First-principles data

boron monoselenide in P63mc by the Wannier-Mott model (on r²SCAN's masses and permittivity) (remark: by the Wannier-Mott model) → calculated electron–hole binding energy counted in the optical gap E_opt 0.08 eV
rutile tin dioxide in P42/mnm by the Wannier-Mott model (on r²SCAN's masses and permittivity) (remark: by the Wannier-Mott model) → calculated electron–hole binding energy counted in the optical gap E_opt 0.16 eV
CaMg2Zr3N6 in Fddd by the Wannier-Mott model (on r²SCAN's masses and permittivity) (remark: by the Wannier-Mott model) → calculated electron–hole binding energy counted in the optical gap E_opt 0.03 eV
Sc3RhS6 in F222 by the Wannier-Mott model (on r²SCAN's masses and permittivity) (remark: by the Wannier-Mott model) → calculated electron–hole binding energy counted in the optical gap E_opt 0.09 eV
Na3As in P63cm by the Wannier-Mott model (on r²SCAN's masses and permittivity) (remark: by the Wannier-Mott model) → calculated electron–hole binding energy counted in the optical gap E_opt 0.02 eV
MgHgTe2 in P-4m2 by the Wannier-Mott model (on r²SCAN's masses and permittivity) (remark: by the Wannier-Mott model) → calculated electron–hole binding energy counted in the optical gap E_opt 0.02 eV
HfZrN2IBr in P21/m by the Wannier-Mott model (on r²SCAN's masses and permittivity) (remark: by the Wannier-Mott model) → calculated electron–hole binding energy counted in the optical gap E_opt 0.17 eV
Mg2Au3SbO6 in C2/m by the Wannier-Mott model (on r²SCAN's masses and permittivity) (remark: by the Wannier-Mott model) → calculated electron–hole binding energy counted in the optical gap E_opt 0.18 eV
HgSc2HfS6 in C2/m by the Wannier-Mott model (on r²SCAN's masses and permittivity) (remark: by the Wannier-Mott model) → calculated electron–hole binding energy counted in the optical gap E_opt 0.11 eV
chalcopyrite zinc germanium phosphide in I-42d by the Wannier-Mott model (on r²SCAN's masses and permittivity) (remark: by the Wannier-Mott model) → calculated electron–hole binding energy counted in the optical gap E_opt 0.02 eV